formula & case & functional & remark & result \\
\hline
elementary step Mo(CH3)F4* + * → MoF4* + CH3* on Mo(110) & - & RPBE//rev-vdW-DF2 & - & activation barrier relative to the adsorbed reactant 0.78 eV \\
bond scission of adsorbed CCN that gives C2* and N* on ruthenium (0001) & - & r2SCAN+rVV10//rev-vdW-DF2 & the same calculation in rev-vdW-DF2 missed its lab check & activation barrier relative to the adsorbed reactant 1.03 eV \\
bond scission of adsorbed CH3N that gives CH2N* and H* on iridium (111) & - & RPBE//rev-vdW-DF2 & - & activation barrier relative to the adsorbed reactant 1.18 eV \\
the reaction CH3CH2OH* → CH3CH2O* + H* on Rh(111) precovered with 9.9 CO per nm² & 1.01 nm² cell & r2SCAN+rVV10//rev-vdW-DF2 & the same calculation in rev-vdW-DF2 missed its lab check on clean surfaces' barriers; the slab's lower magnetic state isn't used & activation barrier relative to the adsorbed reactant 1.44 eV; E_a of the reverse step, with the products adsorbed apart as the reference 1.07 eV; E_a,app (from the gas-phase reactant) 0.41 eV; ΔE_a,app (covered − clean), with gas-phase reference states 0.52 eV \\